Computed values

A C dopant on a N site (site 3 of 3) in HfTa5N6 (space group No. 164) (1 in every 24 substituted) was studied in r2SCAN, where its unit cell dimension a equals 2.937 angstrom, its length of lattice vector c equals 17.62 angstrom, its average nearest-neighbor distance at the 6-coordinate dopant site equals 2.234 angstrom and its ΔV_atom/V_atom equals 0.340 %. Y5As3 (space group No. 193) was studied in r2SCAN, where its density of states N(E) averaged over approximately EF ± 0.4 eV equals 0.664 states/eV per atom. Within r2SCAN, the neutral Mo vacancy in V2MoB6 (space group No. 191) (54-atom supercell) is found to have a mean outward NN displacement Δr around the defect of -0.078 angstrom and a maximum displacement of a host atom from its unrelaxed position of 0.086 angstrom. The neutral K vacancy (next to 2 Cs, 4 Cu, 5 K and 4 P) in CsK3Cu2P2 (space group No. 6) (32-atom supercell) was studied in r2SCAN, where its total magnetization of the cell equals 1 μB and its largest local magnetic moment (spin contribution) equals 0.059 μB. Within LDA, a Hg dopant on an Al site (next to 2 As and 2 P) in Ga4Al3P3As4 (space group No. 8) (1 in every 6 substituted) (remark: doubtful) is found to have a total magnetization of the cell of 0.164 μB and a largest local magnetic moment (spin contribution) of 0.012 μB. Within PBEsol, PbTe2 (001) (space group No. 58) (11.8 Å slab) (remark: doubtful: the gap is so narrow that the bands may be crossed or inverted) is found to have a calculated minimum vertical band gap of 0.114 eV. A thin film exposing the (100) face of W2RuNi (~8 Å thick ({110} of the parent tetragonal lattice), outermost Ni replaced by Rh) was studied in HISS, where its density of states N(E) averaged over approximately EF ± 0.2 eV equals 0.711 states/eV per atom. YSiO (11-20) (space group No. 166) (9.4 Å slab) was studied in PBEsol, where its electron work function equals 3.49 eV. Neutral P on the Cu site in K2CuP (space group No. 63) (32 atoms per supercell, pure elements as reference) was studied in BLYP+D3(BJ) (remark: doubtful: it includes the strain energy of another functional's geometry), where its energy of formation equals 0.17 eV. Within HSE12s+SOC, ZrIr2In (100) (space group No. 139) (8.6 Å slab) is found to have a calculated E_gap of 0.00 eV. MgCd3Zn2Te5S (space group No. 8) was studied in PBEsol, where its ΔHf equals -0.46 eV per atom. BaScAuS3 (space group No. 63) was studied in PBEsol, where its unit cell dimension a equals 3.937 angstrom, its length of lattice vector b equals 13.43 angstrom, its length of lattice vector c equals 9.885 angstrom, its crystallographic density Dx equals 6.040 g cm⁻³, its average nearest-neighbor distance ⟨dNN⟩ equals 2.574 angstrom and its minimum distance between any two atoms equals 2.412 angstrom. V2W (10-10) (space group No. 194) (12.7 Å slab) was studied in HSE12, where its density of states N(E) averaged over approximately EF ± 0.2 eV equals 0.499 states/eV per atom. A freestanding sheet of Zr3NbS8 (space group No. 166) (1 ML) was studied in r2SCAN+rVV10, where its electron work function equals 5.48 eV. The neutral Ti vacancy (7-fold site) in Ti5Te8 (space group No. 12) (26-atom supercell) was studied in r2SCAN+SOC, where its density of states N(E) averaged over approximately EF ± 0.4 eV equals 0.625 states/eV per atom. RuPt (11-20) (space group No. 166) (8.1 Å slab) was studied in PBEsol, where its electron work function equals 5.06 eV.